Computed values

Ti$_2$Al$_7$C (R-3m, #166) / r2SCAN meta-GGA / spectral width of the hyperbolic region 0.00 eV / metric chroma (C*) 1 / L* colour parameter 92 / a* (redness/greenness) -1 / b* 1 / lowest plasma energy ħω_p over all polarisations 3.69 eV